BaVCoP2 in I-4m2, No. 119 by MACE-MPA-0 (machine-learned potential) (remark: without LO-TO splitting) -> highest zone-center phonon frequency 352 cm⁻¹
C6H12As2O8 in P-1 by rVV10 (remark: without LO-TO splitting) -> highest zone-center phonon frequency 3356 cm⁻¹
Ru2Pt3Ag3 in Pmm2 by SevenNet-l3i5 (machine-learned potential) (remark: without LO-TO splitting) -> highest zone-center phonon frequency 199 cm⁻¹
Li2CdSi in Fm-3m by SevenNet-0 (machine-learned potential) (remark: without LO-TO splitting) -> highest zone-center phonon frequency 310 cm⁻¹